Simulation summary

Compound, Symmetry, System, Theory, Remark, Result
gaseous IrH(PF3)4, -, -, PBE0-D3(BJ), -, dipole moment μ 0.45 D; orbital energy of the HOMO -7.84 eV; theoretical E_LUMO − E_HOMO 7.05 eV; ZPE correction to the electronic energy 134.9 kJ/mol; standard molar entropy at 298 K 625 J/(mol K); harmonic frequency of the strongest IR band 873 cm^-1
fully strained (unrelaxed in-plane) epitaxial Mo layer on Ru(0001), -, 3 atomic layers thick, r2SCAN+rVV10, -, "WF 5.30 eV; shortest interfacial bond length to substrate Ru 2.69 Å; first-layer Bader charge per atom 0.23 e; abs(ms) per atom in the topmost layer, Hirshfeld partitioning 0.00 μ_B; d-band center (εd) of the topmost layer relative to EF -0.01 eV"
"Sr-doped ferroelectric ZrO2 (Pca21, 6.25% cation substitution, 3.12% of O sites vacant for charge compensation) with dopants filling adjacent (001) cation planes one after another", -, "Zr30Sr2O62 supercell, cell shape and volume relaxed to zero stress", HSE06 on r2SCAN+rVV10 geometries, not checked against measurements, theoretical electronic band gap (counting any defect levels) 5.14 eV
the reaction Ru(acac)2(CO)2* + H* → Ru(acac)(CO)2* + Hacac* on Ru(0001) precovered with 5.0 H per nm², -, "1.59 nm² cell, Hacac: acetylacetone (enol), acac: acetylacetonate", rev-vdW-DF2, "this method missed its lab check on clean surfaces' barriers; the search may have missed a lower arrangement of the layer; only an estimate, as no saddle converged", energy barrier measured from the isolated adsorbed reactants 1.32 eV
clean MgO(100) surface, -, "etch step *Mg + *OH + HCl(g) → *Mg-Cl + H2O(g) (HCl turning OH into H2O; once the site has reacted with 1 HCl), periodic slab with a lateral area of 1.41 nm²", HSE06-D3(BJ)//r2SCAN+rVV10, not checked against measurements; the product is barely a minimum, energy of the adsorbed products relative to the separated reactants 0.25 eV; desorption energy E_des of the volatile product 0.17 eV
t-phase ZrO2 (space group P42/nmc) with 6.25 cation% Si, -, "+1% biaxial strain relative to the polar phase's (001) plane, lowest-energy orientation for this phase, one Zr30Si2O64 SQS cell", DFT (PBEsol), "not checked against measurements; the tetragonal cell is distorted, and is tetragonal only on average", pseudocubic short-axis length 5.025 Å; intermediate pseudocubic lattice parameter 5.089 Å; longest edge of the pseudocubic cell 5.343 Å
gas-phase dissociative ionization e⁻ + SnCl2(NMe3) → SnCl(NMe3)⁺ + Cl + 2 e⁻, -, -, PBE0-D3(BJ)//ωB97X-D3(BJ), not checked against measurements, "Eth (thermochemical, 0 K) 10.06 eV"
quartz (O2Si), "P3221, #154", "germanium–nitrogen defect pair (GeSi–NO), charge 0, C1 symmetry, local vibrational mode: the only one, an asymmetric Si-N-Ge stretch, in a phonon gap", PBEsol at r2SCAN's lattice, "its lab check passed, but had no case like this", harmonic wavenumber 955 cm^-1